First-principles data

Within AM05, Sc3Sb2Te (P-3m1, trigonal) is found to have a density of states within about 0.4 eV of the Fermi level of 0.432 states/eV per atom.
Within vdW-DF-cx, InNi4Sb (F-43m, cubic) (remark: doubtful: the average over energy may be far from the value at the Fermi level itself, and can even change the other way) is found to have a density of states within about 0.4 eV of the Fermi level of 0.873 states/eV per atom.
Within r2SCAN+rVV10, WZnN2 (P6_3mc, hexagonal) is found to have a density of states within about 0.4 eV of the Fermi level of 0.040 states/eV per atom.
Within v2-sregTM, Ru4CoMnSb2 (P4/mmm, tetragonal) (superlattice, 2/2 stacking) (remark: not the ground state) is found to have a density of states within about 0.4 eV of the Fermi level of 0.597 states/eV per atom, a spin polarisation near the Fermi level of 51.24 % and a largest spin moment on one atom of 3.414 μB.
Within vdW-DF3-opt1, NiCoV2Si2 (P-3m1, trigonal) (superlattice, 2/2 stacking) is found to have a density of states within about 0.4 eV of the Fermi level of 0.967 states/eV per atom.
NiSi2 (Fm-3m, cubic) was studied in DFT-LDA, where its density of states within about 0.4 eV of the Fermi level equals 0.291 states/eV per atom, its shear modulus (Hill average) equals 55.66 GPa, its Young's modulus (Hill average) equals 149.9 GPa, its elastic constant C11 equals 206.1 GPa, its elastic constant C12 equals 141.6 GPa and its elastic constant C44 equals 80.18 GPa.
CoCr3 (Pm-3n, cubic) was studied in DFT (PBEsol), where its density of states within about 0.4 eV of the Fermi level equals 1.368 states/eV per atom, its spin polarisation near the Fermi level equals -1.60 % and its largest spin moment on one atom equals 0.672 μB.
MgPbBi2 (P4/mmm) was studied in HSE06 hybrid DFT, where its density of states within about 0.4 eV of the Fermi level equals 0.431 states/eV per atom.
LuNbCo4 (F-43m) was studied in WC, where its density of states within about 0.4 eV of the Fermi level equals 1.264 states/eV per atom.
Within DFT-LDA, Zr3Au2In (P4/mmm) is found to have a density of states within about 0.4 eV of the Fermi level of 0.912 states/eV per atom.
Within DFT (PBEsol), Rh2Ti3Zr3Hf4 (R-3m, rhombohedral) (superlattice, 1/1 stacking) is found to have a density of states within about 0.4 eV of the Fermi level of 1.125 states/eV per atom.
Sn2Au5Cu5 (P2, monoclinic) (superlattice, 1/1 stacking) was studied in r2SCAN meta-GGA, where its density of states within about 0.4 eV of the Fermi level equals 0.278 states/eV per atom.
Ti2Pd2SiGe (Pmn21) was studied in v2-sregTM (remark: doubtful: the average over energy may be far from the value at the Fermi level itself, and can even change the other way), where its density of states within about 0.4 eV of the Fermi level equals 0.450 states/eV per atom.
Within vdW-DF-cx, MgAgCa2 (P2_1/m, monoclinic) is found to have a density of states within about 0.4 eV of the Fermi level of 0.759 states/eV per atom.
Within TASK, TiFe2Al (Fm-3m) (remark: doubtful) is found to have a density of states within about 0.4 eV of the Fermi level of 0.816 states/eV per atom, a spin polarisation near the Fermi level of -48.67 % and a largest spin moment on one atom of 2.338 μB.
Mn2NbHf (P4/mmm, tetragonal) was studied in r2SCAN meta-GGA, where its density of states within about 0.4 eV of the Fermi level equals 0.704 states/eV per atom, its spin polarisation near the Fermi level equals -50.77 % and its largest spin moment on one atom equals 0.569 μB.
Within r2SCAN meta-GGA, HfSn2 (Cmcm) is found to have a density of states within about 0.4 eV of the Fermi level of 0.348 states/eV per atom.
Within DFT (PBEsol), AgPdRhZr (Pmmm, orthorhombic) is found to have a density of states within about 0.4 eV of the Fermi level of 0.323 states/eV per atom.
Within r2SCAN meta-GGA, Hg4SrAs2 (R-3m) is found to have a density of states within about 0.4 eV of the Fermi level of 0.317 states/eV per atom.
Within BLYP, WMoB (P4/mbm, tetragonal) (superlattice, 1/1 stacking) is found to have a density of states within about 0.4 eV of the Fermi level of 0.603 states/eV per atom.
Pt3Ni3Cu2Rh2Ta2 (R3m, rhombohedral) (superlattice, 1/1 stacking) was studied in WC, where its density of states within about 0.4 eV of the Fermi level equals 1.016 states/eV per atom.
Within MVS, AgFeY2 (P4/mmm, tetragonal) is found to have a density of states within about 0.4 eV of the Fermi level of 0.993 states/eV per atom, a spin polarisation near the Fermi level of -36.14 % and a largest spin moment on one atom of 2.502 μB.
Within DFT (PBEsol), Co2DyBC (I4mm, tetragonal) is found to have a density of states within about 0.4 eV of the Fermi level of 1.219 states/eV per atom, a spin polarisation near the Fermi level of -68.46 % and a largest spin moment on one atom of 4.738 μB.
Within DFT-LDA, Hf4Co2NiPd (Pmm2) (2 + 2 superlattice) is found to have a density of states within about 0.4 eV of the Fermi level of 0.734 states/eV per atom.
Within HSE06 hybrid DFT, cubic Laves phase V2Zr is found to have a density of states within about 0.4 eV of the Fermi level of 1.525 states/eV per atom, an elastic constant C11 of 131.8 GPa, an elastic constant C12 of 161.9 GPa and an elastic constant C44 of -36.28 GPa.
Within DFT-LDA, Pd3Se (Cmcm, orthorhombic) is found to have a density of states within about 0.4 eV of the Fermi level of 0.590 states/eV per atom.
Within HSE06 hybrid DFT, Sc3SiS2 (Immm, orthorhombic) is found to have a density of states within about 0.4 eV of the Fermi level of 0.248 states/eV per atom.
BiHgAs (R3m, rhombohedral) was studied in r2SCAN meta-GGA (remark: doubtful: it relaxed to a cell whose proportions differ from the given one's by over 8%), where its density of states within about 0.4 eV of the Fermi level equals 0.145 states/eV per atom.
ZnAuLa2Ge2 (P-6m2, hexagonal) was studied in SOGGA11, where its density of states within about 0.4 eV of the Fermi level equals 0.613 states/eV per atom.
Within r2SCAN meta-GGA, Cu6PtPdMg4 (R-3m, rhombohedral) (superlattice, 2/2 stacking) is found to have a density of states within about 0.4 eV of the Fermi level of 0.309 states/eV per atom.
Cr3Si-type AlMo3 was studied in WC, where its density of states within about 0.4 eV of the Fermi level equals 0.443 states/eV per atom.
Within v2-sregTM, Hf3Ru2Ir (P4/mmm) is found to have a density of states within about 0.4 eV of the Fermi level of 0.552 states/eV per atom.